DFT results

| Compound | Space group | Case | Method | Remark | Result |
|---|---|---|---|---|---|
| tetragonal Hf<sub>0.5</sub>Zr<sub>0.5</sub>O<sub>2</sub>:Ce (P42/nmc, Ce at 12.5% of cations) | - | film constrained in plane to the (111) net of the polar phase, biaxially strained by +2%, own lowest-energy orientation, alloy modeled by one Hf<sub>14</sub>Zr<sub>14</sub>Ce<sub>4</sub>O<sub>64</sub> SQS | LDA | not checked against measurements; the tetragonal cell is distorted, and is tetragonal only on average | shortest lattice parameter of the pseudocubic cell 5.094 Å; length of the middle pseudocubic axis 5.110 Å; length of the longest pseudocubic cell edge 5.190 Å |
| amorphous HfO<sub>2</sub> surface with OH at an areal density of 6.7 nm⁻² | - | C atom (in C3H7Cl2Si; bonded to 3 H and C) of reacted Si(nPr)Cl3 (split into C3H7Cl2Si (on O) and Cl (on Hf)), coverage = 0.84/nm2 | r2SCAN on r2SCAN+rVV10 geometries | one small patch, and a learned potential made the glass; other products may be lower | ground-state Bader charge of C -0.03 e; QTAIM charge of C in the presence of the core hole, including the hole's charge -1.09 e; number of electrons gained by the adsorbate on core-hole formation from Bader analysis, which overestimates the charge transfer 0.10 |
| Pt2Al3 | P-3m1 | Al on Pt's site | RPBE + dilute-defect thermodynamics | not checked against measurements | Arrhenius formation energy at 300 °C at exact stoichiometry 1.61 eV; apparent defect formation energy at 300 °C, 0.2 at.% excess Al 0.00 eV; apparent defect formation energy at 300 °C, 0.2 at.% excess Pt 3.90 eV |
| hydroxylated α-quartz SiO<sub>2</sub>(0001) (9.7 geminal silanols/nm²) | - | etch step (*O)SiF3 + HCl(g) + H2O(g) → *OH + H2O(g) + SiClF3(g) (HCl breaking the last Si-O back bond, with H2O as the proton's relay; once the site has reacted with 1 HF), 1.44 nm² surface cell | rev-vdW-DF2//r2SCAN+rVV10 | r2SCAN+rVV10 missed its lab check on barriers; a proton is already shared or passed in the adsorbed state | activation barrier relative to the adsorbed reactants 1.27 eV |
| gas-phase ion-pair formation e⁻ + InMe2(NSi2H6) → InMe(NSi2H6)⁺ + CH3⁻ + e⁻ | - | - | ωB97M-V//ωB97X-D3(BJ) | not checked against measurements | thermochemical onset at 0 K 9.02 eV |
| amorphous In-Ga-Zn oxide (In:Ga:Zn = 3:1:1) | - | In atom (with a share of the trapped electrons; neighbours O at 2.13, 2.13 and 2.49 Å; nearest metal In at 2.95 Å; 2.92 Å from the defect) at interstitial H (charge -1; as a hydroxyl; nearest metals In at 2.7 Å, In at 2.7 Å, In at 2.9 Å, In at 3.0 Å and Ga at 3.0 Å) | LAK ΔSCF on r2SCAN geometries | not checked against measurements; a learned potential made the glass; metals trap two of the electrons, and in HSE06 such forms are almost never as stable as charge +1; without the cell's charged background, about 0.2 eV higher per unit of positive charge | E<sub>B</sub>(In 3d) − ⟨E<sub>B</sub>(In 3d, defect-free film)⟩ -0.01 eV |
| reaction Si(SiH<sub>3</sub>)F<sub>2</sub>-SiH<sub>3</sub> + H2O (Si-Si cleavage, aqueous, Si cluster model) | - | 3 additional explicit water molecules, pure water, associative mechanism | ωB97M-V/C-PCM//B3LYP-D4 | this method missed its lab check | Gibbs energy change ΔG for forming the prereaction complex from the separated reactants at 25 °C 21.7 kJ mol⁻¹; Gibbs free energy of the first transition state (Si-O bond formation and 2 H transfers) relative to the separated reactants at 25 °C 60.7 kJ mol⁻¹; ΔG(INT1, adduct) at 25 °C relative to separated reactants 41.8 kJ mol⁻¹; G<sub>rel</sub> of the second TS (Si–Si bond rupture, 25 °C, zero at the isolated reactants) 94.1 kJ mol⁻¹; Gibbs free energy change at 25 °C from the separated reactants to the second intermediate, with the bond broken and a new group bonded to the central atom 82.1 kJ mol⁻¹; free energy of the product complex with respect to the isolated reactants at 25 °C -103.6 kJ mol⁻¹ |
| W-site Pb in free-standing 2H-WS<sub>2</sub> single layer | - | - | HSE06 | the same atoms are lower as another defect; not checked against measurements | E<sub>f</sub> (q = 0, fcc Pb and bcc W references) 7.41 eV |
| N on O's site in amorphous InGaZnO4 | - | at an O site originally bonded to Ga at 1.92 Å, Zn at 1.94 Å, Zn at 1.99 Å, Zn at 2.06 Å | HSE06 (relaxed in HSE06) | a learned potential made the glass; not checked against measurements, and a related check on crystals missed; one site in one model | reaction energy for filling the oxygen vacancy with ½N<sub>2</sub> (charge state 0 → -1, Fermi level at the CBM, negative if favorable) -0.44 eV; reaction energy for filling the oxygen vacancy with ½N<sub>2</sub> (charge state +2 → -1, Fermi level at the CBM, negative if favorable) -1.00 eV |
| clean (110) facet of W | - | reaction C5H7O2* + H2O → Hacac + OH* at a full inhibitor layer of acetylacetone (enol) (bound by Hacac → C5H7O2* + ½ H2; 2.7 per nm²), A = 1.48 nm², P = 10 Pa | transition-state theory on optB88-vdW//r2SCAN+rVV10 | r2SCAN+rVV10 missed its lab check on layers' densities and losses | Arrhenius E<sub>a</sub> of the reaction from the adsorbed state at 250 °C 0.44 eV; log10 of the rate constant from the adsorbed state in s⁻¹ at 250 °C 8.6; log10 of the backward rate constant (s⁻¹) at 250 °C 12.1; activation energy from the local Arrhenius slope for gaseous product desorption at 250 °C 1.94 eV; log10 of the first-order rate constant for desorption of the gaseous product in s⁻¹ at 250 °C 2.0; log10 of the reactive sticking coefficient at 250 °C -16.6 |
| Si(110), with one H on each top Si atom, after replacing 9.6 H per nm² by F | - | 1.25 nm² cell | rev-vdW-DF2//r2SCAN+rVV10 | r2SCAN+rVV10 missed its lab check on level shifts | surface-modification-induced change in vacuum level relative to the electrostatic potential at the slab center 1.68 eV |
| gaseous AlBr3(OMe2)⁺ | - | doublet, cation of: tribromo(dimethyl ether)aluminium | ωB97X-D3(BJ) | - | zero-point energy correction 2.359 eV |
| beta-Ga<sub>2</sub>O<sub>3</sub> | C2/m | Ga<sub>i</sub>, total spin moment of 0 μB in the +3 charge state and 1 μB in the +2 charge state | DD-r2SCAN | one charge is never the lowest (negative U); such values missed their lab check | vertical optical ionization energy, electron to the conduction band, initial charge state +2 2.92 eV |
| SiH<sub>3</sub> on Cl-precovered Mo(110) (8.9 Cl/nm²) | - | surface cell area 1.12 nm² | rev-vdW-DF2 | the layer rearranges into a higher form than its reference, and a lower one may exist | shortest Si–Mo bond length between adsorbate and surface 2.57 Å; shortest H–Mo bond length between adsorbate and surface 1.91 Å; maximum Si-H bond length within the adsorbate 1.61 Å |
| gaseous SiMe3(NCO)⁻ | - | doublet, anion of: (isocyanato)trimethylsilane | ωB97X-D3(BJ) | the ion is at best metastable | Hirshfeld partial charge on silicon 0.37 e; charge per CH3 ligand (Hirshfeld) -0.17 e; Hirshfeld charge on the isocyanato ligand -0.87 e; Hirshfeld spin on Si 0.05; Hirshfeld spin on each CH₃ ligand 0.01; Hirshfeld spin population on the isocyanato ligand 0.91 |
| OH-terminated amorphous Ta₂O₅ (4.7 groups/nm²) with Mo(CO)₅* from Mo(CO)₆ adsorption (CO given off as the byproduct) | - | reaction Mo(CO)5* + H2 → Mo(CO)4(H2)* + CO, 1.27 nm² supercell | r2SCAN+rVV10 | one patch of a glass that a learned potential made; the reference surface relaxed to a lower form; the saddle may be that of another motion; the slab has a lower form | atoms-in-molecules (AIM) charge of the reacting Mo atom at the transition state 1.53 e; atoms-in-molecules (AIM) charge of the reacting C atom at the transition state 1.21 e |
| first intermediate in the aqueous oxidation of the Si-Ge bond of SiH2(OH)-Ge(GeH3)3 (a cluster model of SiGe) by peracetic acid | - | 3 further explicit waters, etchant at 1 mol/L, multistep oxidation; at this point: adduct | B3LYP-D4/C-PCM | - | Si–Ge distance to the leaving group 2.431 Å |
| TiBaO<sub>3</sub> | P4mm | mode I cleavage on (100), tetragonal perovskite structure, cut between atomic planes 1.99 Å apart, with Ti and O outermost on one side and Ba and O on the other | r²SCAN | in r2SCAN the structure is unstable, or nearly so, even before it's strained | cleavage stress σ at an opening of 1.4 Å (unrelaxed) 8.05 GPa; cleavage stress σ at an opening of 1.9 Å (unrelaxed) 4.19 GPa; cleavage stress σ at an opening of 2.6 Å (unrelaxed) 1.57 GPa; cleavage stress σ at an opening of 3.6 Å (unrelaxed) 0.35 GPa |
| NO adsorbed on Ru(0001) precovered with 1.9 (EtCp) per nm² | - | 1.59 nm² cell | r2SCAN+rVV10//rev-vdW-DF2 | the same calculation in rev-vdW-DF2 missed its lab check on clean surfaces; the clean surface's cell may differ in width | ΔΔE_ads vs. clean surface (positive = weaker binding) -0.10 eV |
| Cu<sub>2</sub>O(100) with 5.6×10¹⁴ cm⁻² bridging OH (copper native oxide model) | - | MoCl5 adsorbed on a full inhibitor layer of butylphosphonic acid (bound by BuPO3H2 + OH* → PC4H10O3* + H2O; 5.6 per nm²), A = 1.43 nm², P = 10 Pa | transition-state theory on HSE06-D3(BJ)//r2SCAN+rVV10 | not checked against measurements; its electronic state is in doubt; the adsorbed precursor is ionized, so this holds only at about one per cell; with estimated vibrations | log10(equilibrium coverage) of the molecularly adsorbed species at 400 °C, as a fraction of sites and with reactions neglected -9.2 |
| isolated He atom on free-standing pristine single-layer 1H-WS<sub>2</sub> | - | physisorbed configuration | r2SCAN+rVV10 | - | calculated E<sub>LUMO</sub> − E<sub>HOMO</sub> at Γ (81 sheet atoms per periodic cell) 1.95 eV |
| reactant complex for WCl<sub>5</sub> + Si(OOH)(OSiH<sub>3</sub>)<sub>3</sub> → W(OOSi(OSiH<sub>3</sub>)<sub>3</sub>)Cl<sub>4</sub> + HCl in the gas phase | - | doublet; second reactant: a molecular model of a hydroperoxide; surface modeled: silica | ωB97X-D3(BJ) | - | W–Cl distance (bond broken in the reaction) 2.36 Å; W-Cl Mayer bond order (bond broken by the reaction) 0.94; H–O distance (bond broken in the reaction) 0.99 Å; H-O Mayer bond order (bond broken by the reaction) 0.90; r(W–O) for the bond made in the reaction 3.12 Å; Mayer bond order of the W–O bond formed in the reaction 0.03 |
| a-Ga-Zn-O (cation ratio Ga:Zn = 5:1) | - | O atom (neighbours Ga at 1.78 Å (which has 4 O), Ga at 1.82 Å (4 O); 2.51 Å from the defect) at an O vacancy holding two H (charge +1; as unbonded H and H on metal; the missing O was bonded to 3 Ga; nearest metals Ga at 1.7 Å, Ga at 2.1 Å, Ga at 2.5 Å, Ga at 3.0 Å and Ga at 3.4 Å) | HSE06 on r2SCAN geometries | a learned potential made the glass; this form is never the stable one in HSE06 | ¹⁷O isotropic hfcc -8.2 MHz; smallest-magnitude ¹⁷O A-tensor principal component 4.1 MHz; intermediate-magnitude principal value of the ¹⁷O hyperfine tensor 4.6 MHz; ¹⁷O hyperfine tensor eigenvalue of greatest magnitude -33.2 MHz |
| fluorinated α-Al2O3(0001), with 15.3 F per nm² | - | reaction Al* + 3 F* + 3 HCl(g) → Al vacancy + AlCl3(g) + 3 HF(g) at a top Al atom (originally bonded to 3 O and 3 F), 1.37 nm² cell | RPBE//r2SCAN+rVV10 | r2SCAN+rVV10 missed its lab check on which materials etch | energy change of the overall reaction per etched atom 3.07 eV |